DFT results

At the PBEsol level, Si: silicon with 1 C and 2 Si added, in charge state +2, structure f5d9a2 shows an E − E_start of -3.08 eV.